Computed values

According to DFT (PBEsol), Li2BeSiTe4 (space group C2) has a lattice constant a of 8.896 Å, a lattice constant b of 10.87 Å, a lattice constant c of 6.291 Å, a density of 4.335 g/cm³ and a mean distance to the nearest neighbour of 2.520 Å.
At the r2SCAN meta-GGA level, Y2O2Te (space group I4/mmm) (+2% biaxial strain in the (110) plane) shows a lattice constant a of 3.944 Å, a lattice constant c of 12.71 Å, a density of 5.668 g/cm³, a mean distance to the nearest neighbour of 2.492 Å, a shortest distance from Y to its first shell of neighbours of 2.251 Å and a longest distance from Y to its first shell of neighbours of 2.251 Å.
At the r2SCAN meta-GGA level, γ-MnO2 (space group C2/m, No. 12) (remark: not the ground state) shows a lattice constant a of 13.47 Å, a lattice constant b of 2.856 Å, a lattice constant c of 4.528 Å, a density of 4.981 g/cm³, a mean distance to the nearest neighbour of 1.881 Å and a β of the conventional cell of 93.53 °. In the lab, MnO2 (pyrolusite, P42/mnm) shows a density of 5 g/cm³.
According to r2SCAN meta-GGA, the cobalt palladium silicide CoPdSi (space group P63/mmc, No. 194) has a lattice constant a of 3.964 Å, a lattice constant c of 5.380 Å, a density of 8.776 g/cm³ and a mean distance to the nearest neighbour of 2.411 Å.
According to r2SCAN meta-GGA, MoSn3S6Se2 (space group C2/m) (at 1 GPa) has a lattice constant a of 12.68 Å, a lattice constant b of 7.466 Å, a lattice constant c of 7.268 Å, a density of 4.726 g/cm³, a mean distance to the nearest neighbour of 2.515 Å and a shortest distance from Sn to its first shell of neighbours of 2.586 Å.
At the r2SCAN meta-GGA level, SnGe3Si10 (space group R3m, No. 160) ((0001) in-plane biaxial strain of -1%) shows a lattice constant a of 3.887 Å, a lattice constant c of 67.98 Å, a density of 3.458 g/cm³, a mean distance to the nearest neighbour of 2.379 Å, a shortest distance from Ge to its first shell of neighbours of 2.377 Å and a longest distance from Ge to its first shell of neighbours of 2.520 Å.
According to r2SCAN meta-GGA, Ti4InN2S (space group P-6m2) (+1.2% biaxial strain in the (11-20) plane) has a lattice constant a of 3.155 Å, a lattice constant c of 12.63 Å, a density of 5.644 g/cm³, a mean distance to the nearest neighbour of 2.264 Å, a shortest distance from Ti to its first shell of neighbours of 2.082 Å and a longest distance from Ti to its first shell of neighbours of 2.154 Å.
According to r2SCAN meta-GGA, the barium gold nitride Ba2AuN (space group Cmcm, No. 63) ((001) in-plane biaxial strain of -1%) has a lattice constant a of 3.835 Å, a lattice constant b of 19.79 Å, a lattice constant c of 5.720 Å, a density of 7.429 g/cm³, a mean distance to the nearest neighbour of 2.844 Å and a shortest distance from N to its first shell of neighbours of 2.683 Å.